First-principles data

Crystal & Symmetry & System & Theory & Remark & Result & lab value \\
\hline
FeB4 & Pnnm & (010) surface, 10.6 Å film & PBE & doubtful & mean distance to the closest neighbouring atom 1.746 angstrom; extent of the slab's atomic coordinates along the surface normal 9.985 angstrom; minimum atomic pair distance r$_{min}$ 1.626 angstrom & - \\
orthorhombic C$_{3}$PbSi$_{2}$ & Imm2 & (100) face, film 6.5 angstroms in thickness & PBE & - & VBM depth below vacuum 5.1 eV & - \\
trigonal BInP$_{2}$ & P3m1 & (11-20) face, film 3.6 angstroms in thickness & PBE & - & VBM depth below vacuum 5.3 eV & - \\
zinc-blende BeSe & F-43m & neutral Se vacancy, 54-atom cell, Be-rich & PET-OMat-S+D3(BJ) (machine-learned potential) & - & E$_{form}$ 3.5 eV & - \\
orthorhombic Co$_{2}$FeP$_{2}$W & Pmn2$_{1}$ & (100) face, film 7.2 angstroms in thickness & PBEsol & - & surface energy σ 2.6 J/m2 & - \\
VMoCo2Si2 & Pmn21 & (100) surface, 7.1 Å film & PBEsol & - & WF 4.8 eV & - \\
PbFCl-type ClFSr & - & Pb on the Sr site ($\mathrm{Pb_{Sr}}$), site fraction 1/8 & HSE06@PBE & - & calculated maximum gap around the Fermi energy 6.517 eV; calculated energy gap between occupied and unoccupied states 6.517 eV & - \\
InP & - & (110) face, film 12.6 angstroms in thickness & r2SCAN & - & calculated minimum vertical band gap 1.436 eV & bulk InP (sphalerite, F-43m): band gap 1.35 eV (at Γ) \\
beta-N$_{4}$Sn$_{3}$ & - & (0001) face, film 5.2 angstroms in thickness & PET-OMat-S (machine-learned potential) & doubtful: the cell's symmetry or starting geometry may have kept it from a lower structure & surface energy σ 1.5 J/m2 & - \\
cubic ordered GaSb$_{0.75}$P$_{0.25}$ & P-43m & - & optB88-vdW & - & average volume per atom 28 Å^3/atom & - \\
BrRb & - & (001)-cut slab, thickness ≈ 10 Å, Cs substituted for the outermost Rb & PBE & - & conduction band minimum below the vacuum level 1.2 eV & - \\
tetragonal CCaO$_{2}$Sc$_{2}$ & I4/mmm & (100) face, film 5.9 angstroms in thickness & PBE & - & WF 2.5 eV & - \\
trigonal Hf$_{3}$S$_{4}$Se$_{2}$ & P-3m1 & neutral Se on the S site ($\mathrm{Se_{S}}$) (site 1 of 2), supercell of 36 atoms & HSE06@PBE & - & calculated maximum gap around the Fermi energy 0.854 eV; calculated energy gap between occupied and unoccupied states 0.854 eV & - \\
trigonal C$_{2}$SiV & P3m1 & - & LDA & - & D(E) averaged from about 0.2 eV below to about 0.2 eV above E$_{F}$ 0.430 states/eV per atom & - \\
orthorhombic CNb$_{2}$Te & Imm2 & - & PBE & - & D(E) averaged from about 0.2 eV below to about 0.2 eV above E$_{F}$ 0.352 states/eV per atom; average electron speed at the Fermi level 3.072 10⁵ m/s & - \\
rhombohedral AlCu$_{4}$ & R-3m & (10-11) face, film 4.5 angstroms in thickness & LDA & doubtful: it includes the strain energy of another functional's geometry & surface energy σ 1.6 J/m2 & - \\